crystal; symmetry; functional; one-dimensional r.m.s. amplitude of vibration of lanthanum atoms at 298 K [Å]; one-dimensional r.m.s. amplitude of vibration of zinc atoms at 298 K [Å]; one-dimensional r.m.s. amplitude of vibration of oxygen atoms at 298 K [Å]
orthorhombic La2ZnO4; Pnma; DFT-r2SCAN; 0.076; 0.096; 0.095